[r²SCAN+rVV10] ThTiBr₈ [P4̄3m]: volume = 44 A^3/atom
[r²SCAN, of the electrons alone, at long wavelengths] YAlAc₂O₆ [Fm3̄m]: optical index n = 2.100, optical anisotropy Δn = 0.000